Simulation summary

Q: What does rVV10 give for Zr2TiTe6 [C2/m] (remark: without LO-TO splitting)?
A: The highest-frequency Γ mode without LO–TO splitting is 224 cm⁻¹.

Q: What does HSE06 hybrid DFT give for Hf1 In4 Ta1 [P4/mmm, #123] (biaxially strained by +2% in the (001) plane) (remark: without LO-TO splitting)?
A: The highest-frequency Γ mode without LO–TO splitting is 168 cm⁻¹.

Task: estimate the r2SCAN meta-GGA result for Hg6 In3 Nb2 Ta1 [Cmmm, #65] (fixed TaNb2Au6In3 cell) (remark: without LO-TO splitting).
Answer: highest-frequency Γ mode without LO–TO splitting 214 cm⁻¹

Q: What does r2SCAN meta-GGA give for Au6 Cd1 Pd1 [I4/mmm, #139] (remark: without LO-TO splitting)?
A: The highest-frequency Γ mode without LO–TO splitting is 155 cm⁻¹.

Q: What does HSE06 hybrid DFT give for Ag1 Ga2 Sc3 [P4/mmm, #123] (remark: without LO-TO splitting)?
A: The highest-frequency Γ mode without LO–TO splitting is 224 cm⁻¹.

Q: What does r2SCAN meta-GGA give for Mg1 O1 Sc3 [Pm-3m, #221] (shear strain of +4.5% between the [110] and [001] directions) (remark: without LO-TO splitting)?
A: The highest-frequency Γ mode without LO–TO splitting is 413 cm⁻¹.

Task: estimate the MACE-MPA-0 (machine-learned potential) result for In2 La1 Ni1 Si1 [Imm2, #44] (fixed LaPdIn2Si cell) (remark: without LO-TO splitting).
Answer: highest-frequency Γ mode without LO–TO splitting 279 cm⁻¹

Q: What does PET-OMat-S+D3(BJ) (machine-learned potential) give for α-Bi2SeO5 [Aem2] (-0.8% biaxial strain in the (100) plane) (remark: without LO-TO splitting)?
A: The highest-frequency Γ mode without LO–TO splitting is 779 cm⁻¹.

Task: estimate the DFT (PBEsol) result for PbZn4SSe4 [I-4m2] (remark: without LO-TO splitting).
Answer: highest-frequency Γ mode without LO–TO splitting 288 cm⁻¹

Q: What does r2SCAN meta-GGA give for Ca4Pd4ZnHg [C2/m] (remark: without LO-TO splitting)?
A: The highest-frequency Γ mode without LO–TO splitting is 216 cm⁻¹.

Q: What does HSE06 hybrid DFT give for antiperovskite Ca3SnO [Pm-3m] (+1.5% biaxial strain in the (110) plane) (remark: without LO-TO splitting)?
A: The highest-frequency Γ mode without LO–TO splitting is 285 cm⁻¹.

Task: estimate the optPBE-vdW result for Al2 B2 Ga1 N5 [Imm2, #44] (remark: without LO-TO splitting).
Answer: highest-frequency Γ mode without LO–TO splitting 964 cm⁻¹

Task: estimate the rVV10 result for 1T-PtSe2 [P-3m1] (+1.5% shear strain between [11-20] and [0001]) (remark: without LO-TO splitting).
Answer: highest-frequency Γ mode without LO–TO splitting 206 cm⁻¹

Task: estimate the r2SCAN meta-GGA result for Nb3 Ta2 Ti1 [P4/mmm, #123] (+3% [110] uniaxial strain, lateral dimensions fixed) (remark: without LO-TO splitting).
Answer: highest-frequency Γ mode without LO–TO splitting 203 cm⁻¹

Task: estimate the DFT (PBEsol) result for In6P5N [C222] (remark: without LO-TO splitting).
Answer: highest-frequency Γ mode without LO–TO splitting 454 cm⁻¹

Q: What does r2SCAN meta-GGA give for Co2 Ga3 Nb3 [P-62m, #189] (remark: without LO-TO splitting)?
A: The highest-frequency Γ mode without LO–TO splitting is 240 cm⁻¹.